Simulation summary

According to r²SCAN, an O atom (bonded to 2 In and 1 Ga; 3.31 Å from the defect) at an O vacancy (charge +2; the missing O was bonded to 1 In and 2 Ga; nearest metals Ga at 1.9 Å, Ga at 2.2 Å, In at 2.3 Å, Zn at 2.8 Å and Zn at 2.9 Å) in amorphous InGaZnO4 (remark: such values missed their lab check; a learned potential made the glass) has a ¹⁷O NMR quadrupolar coupling parameter C_Q of 5.19 MHz and an EFG tensor asymmetry of 0.62. At the ωB97M-V//r2SCAN+rVV10 level, HCOOH adsorbed on α-cristobalite SiO2(101) with 4.9 single silanols per nm² (coverage 0.61 per nm², intact) (remark: the same calculation in r2SCAN+rVV10 missed its lab check) shows an E_slab+ads − E_slab − E_ads,free of -0.79 eV.